formula; symmetry; case; functional; remark; result
Pd5AgSi; P4/mmm, No. 123; Pt incorporated on the Pd sublattice (Pt(Pd)) (12-fold site), 1 of 20 replaced; HSE06; -; substitution energy 0.3 eV
Y3CuZn2; P4/mmm, No. 123; -; r2SCAN; -; "elastic constant C33 105.3 GPa; elastic constant C44 41.73 GPa; Poisson's ratio (Hill average) 0.273; longitudinal speed of sound in a polycrystal 4.482 km/s; transverse speed of sound in a polycrystal 2.505 km/s; elastic Debye temperature 296.3 K"
Nb5Ga4; P6_3/mcm, No. 193; In incorporated on the Ga sublattice (In(Ga)) (9-fold site), 1 of 16 replaced; HSE06; -; density of states within about 0.4 eV of the Fermi level 0.346 states/eV per atom
RbScPo2; R-3m, No. 166; -; HSE06; -; "lattice constant a 4.431 Å; lattice constant c 25.98 Å; density 6.185 g/cm³; mean distance to the nearest neighbour 3.210 Å; mean distance from Sc to its 6 nearest neighbours 3.047 Å"
Al4GaN3As2; P1; -; PET-MAD-S 1.6 (machine-learned potential); -; volume 15 Å³ per atom
Fr4OCl2; -; (100)-cut slab, ≈14-Å-thick layer, indices in the ordered crystal's lattice basis; PBEsol; -; electron affinity 1.8 eV
BiSF; P3m1, No. 156; two-dimensional structure, 3-layer slab; HSE06+D3; -; calculated smallest direct gap 1.261 eV
SrY2Ni4Ga2; C2/m; (110) surface, 7.6 Å film; r2SCAN; -; work function 3.4 eV
Sr14CaMg; P4/mmm, No. 123; neutral interstitial H (H(i)), 32-atom host supercell; PBEsol; -; density of states within about 0.4 eV of the Fermi level 1.232 states/eV per atom
La8Rh3Co; R-3m, No. 166; -; r2SCAN; -; density of states within about 0.4 eV of the Fermi level 0.936 states/eV per atom
MnPt2Se6; -; P incorporated on the Se sublattice (P(Se)) (next to 1 Mn and 2 Pt) in a sheet, 1 of 18 replaced; HISS; doubtful; ionization potential 6.0 eV
TiNi2ZnAl4; I4/mmm, No. 139; Sc incorporated on the Ti sublattice (Sc(Ti)), 1 of 4 replaced; r2SCAN; -; substitution energy 0.2 eV
MgHfSn2(10-10) surface; R-3m, No. 166; 8.6 Å slab; PBEsol; -; density of states within about 0.2 eV of the Fermi level 0.484 states/eV per atom
Cu2HgSiSSe3(010) surface; Cm, No. 8; 12.0 Å slab; HISS; -; ionization potential 6.5 eV
KBC4N4; I41/a; neutral K vacancy, 40-atom cell; r2SCAN; -; "net spin moment of the cell 1 μB; largest spin moment on one atom 0.034 μB"
Y3PdCu2; P4/mmm; (101) surface, 9.8 Å film; PBEsol; -; work function 3.5 eV
Mg2Cd2S3Te(11-20) surface; P3m1, No. 156; 10.5 Å slab; HSE06; -; electron affinity 3.4 eV
PdNiF6; R-3, No. 148; -; MACE-MPA-0 (machine-learned potential); -; volume 13 Å³ per atom
V2Pd; P4/nmm, No. 129; -; PBEsol; -; density of states within about 0.4 eV of the Fermi level 0.944 states/eV per atom
Ag9Cu3Sn4; Pm, No. 6; neutral interstitial H (H(i)), pure-element reservoirs, 32-atom supercell; HSE06; doubtful: it includes the strain energy of another functional's geometry; formation energy 0.9 eV
PdAuSnSb; -; (11-20)-cut slab, ~8 Å thick, outermost Sn replaced by Pb; optPBE-vdW; -; calculated band gap 0.0 eV
CrIr2; -; (001)-cut slab, t_film ≈ 8 Å, surface ∥ parent {0001}_hex, Au replacing the outermost Ir; PBEsol; doubtful; net magnetic moment 0.3 μB per atom
Fe5Al2Si; Fmmm, No. 69; neutral Si on the Fe site (Si(Fe)) (14-fold site), 32-atom host supercell; PBEsol; doubtful: the cell, or its vacuum, may be too small for this result; "net spin moment of the cell 0.099 μB; spin polarisation near the Fermi level 0.34 %"
BaGa(11-20) surface; P6_3/mmc, No. 194; 16.8 Å slab; HSE06; -; work function 2.6 eV
Cs2HgF6(110) surface; Fm-3m, No. 225; 9.6 Å slab; PBEsol; -; surface energy 0.1 J/m²
V4CrMn(110) surface; P4/mmm, No. 123; 4.1 Å slab; r2SCAN; -; "mean distance to the nearest neighbour 2.278 Å; distance between the film's outermost nuclei 1.900 Å; shortest distance between two atoms 2.251 Å"
Cu2SiSe4; I-42m; (101) surface, 4.7 Å film; r²SCAN+SOC; -; work function 5.8 eV
ZrNiAl-type ScRuSi; -; Ga incorporated on the Si sublattice (Ga(Si)) (9-fold site), 1 of 9 replaced; r²SCAN+SOC; doubtful: it includes the strain energy of another functional's geometry; substitution energy 0.5 eV
Ca2LaAl9; C2/m, No. 12; -; PBEsol; -; density of states within about 0.4 eV of the Fermi level 0.448 states/eV per atom
ZrNbW4Cr2N4; I4mm; -; r2SCAN; -; "density 12.69 g/cm³; mean distance to the nearest neighbour 2.118 Å; lattice constant a 4.313 Å; lattice constant c 15.18 Å; mean distance from Nb to its 5 nearest neighbours 2.219 Å; mean distance from Zr to its 5 nearest neighbours 2.197 Å"
L12 Pd3Sn; Pm-3m; W substituting for Sn, 1 in 8; r2SCAN; -; "lattice constant a 3.988 Å; mean distance from the doped site to its 12 nearest neighbours 2.747 Å; change in volume per atom -1.043 %"
MgIr4(110) surface; I4/m, No. 87; 4.3 Å slab; OFR2; -; work function 4.7 eV